[r2SCAN] Ca3Au8Bi (P3m1) (remark: metallic, and in good metals electrons carry most of the heat): K/μ = 4.47, longitudinal elastic wave velocity (v_l) = 3.10 km/s, S-wave velocity V_S = 1.29 km/s, average elastic wave velocity v_m = 1.46 km/s, Debye temperature T_D = 156 K, amorphous limit of the lattice thermal conductivity = 0.41 W/(m K)
[r²SCAN+rVV10] potassium strontium zirconium telluride K₂SrZrTe₄ (P2/m, No. 10): conduction-band effective mass along b = 0.22 m0, electron effective mass at 2° from [101] = 1.5 m0, electron effective mass at 2° from [101̄] = 8.0 m0
[r²SCAN+rVV10] C5H11Cl3GaN (P-1): K/μ = 2.39, longitudinal elastic wave velocity (v_l) = 2.95 km/s, S-wave velocity V_S = 1.53 km/s, average elastic wave velocity v_m = 1.71 km/s, Debye temperature T_D = 225 K, amorphous limit of the lattice thermal conductivity = 0.65 W/(m K)
[r2SCAN] W-Ir-Al compound WIr₂Al₈ (Immm, No. 71): DOS at E_F = 0.15 per eV per atom
[r2SCAN] Na2MnH9 (P-62m): electron effective mass for density of states calculations = 4.6 m0, conduction-band effective DOS at 300 K = 2.5e+20 cm^-3, ΔE to next CB = 0.00 eV, effective mass of holes = 5.6 m0, m_dh* = 5.5 m0, effective density of states in the valence band at 300 K = 3.3e+20 cm^-3
[r2SCAN] Ba-Ag-Ga compound BaAgGa (C2/m, No. 12): average QTAIM atomic volume of Ba = 29.1 Å3, average QTAIM atomic volume of Ag = 29.0 Å3, average QTAIM atomic volume of Ga = 25.4 Å3
[r2SCAN] Pd-Au-Zn compound PdAu₄Zn₃ (I4/mmm, No. 139): ε_2^inter(3 eV) = 9.5, ε_2^inter(5 eV) = 5.2
[r²SCAN+rVV10] F1 I1 O1 Sr2 (Cmme, No. 67): calculated band gap = 3.5 eV
[r2SCAN] Y-Cu-Al compound Y₄CuAl₃ (P4/mmm, No. 123): ω_p = 3.08 eV, rms band velocity at the Fermi level = 3.78 ×10⁵ m/s, ρ·λ = 23.1 ×10⁻¹⁶ Ω m², ħω_p,min = 2.96 eV, maximum plasma frequency = 3.14 eV, ρλ product along the best axis = 22.5 ×10⁻¹⁶ Ω m²
[r2SCAN] Pd-Pt-Ga compound Pd₂Pt₅Ga (Pbam, No. 55): PDOS(E_F) of palladium 4d orbitals per eV per atom of Pd = 1.01, PDOS(E_F) of platinum 5d orbitals per eV per atom of Pt = 1.09, PDOS(E_F) of gallium 4s orbitals per eV per atom of Ga = 0.067, PDOS(E_F) of gallium 4p orbitals per eV per atom of Ga = 0.12
[r2SCAN] Li3Ce2ScSe6 (C2/m): electron effective mass for density of states calculations = 1.2 m0, conduction-band effective DOS at 300 K = 3.1e+19 cm^-3, ΔE to next CB (same spin) = 0.17 eV, m_dh* = 36 m0, effective density of states in the valence band at 300 K = 5.5e+21 cm^-3, E(VB) − E(VB−1) in the spin channel of the valence-band maximum = 1.33 eV
[r2SCAN] Cu-Al compound Cu₃Al (Pmmm, No. 47): volume-specific absorption cross-section σ_abs/V of a small sphere in H₂O (400–700 nm) = 24 μm²/μm³, volume-specific absorption cross-section σ_abs/V of a small sphere in H₂O (700–1350 nm) = 1.8 μm²/μm³